At the r²SCAN level, the rhombohedral MgHfO₃ (0001) surface (No. 148) shows a surface energy σ of 1.07 J/m^2.

According to r²SCAN+rVV10, tetragonal Cs₂SrTa₂O₇ (No. 139) has a mass density of 7.21 g/cm^3 and a cohesive energy (E_coh) of 6.37 eV per atom.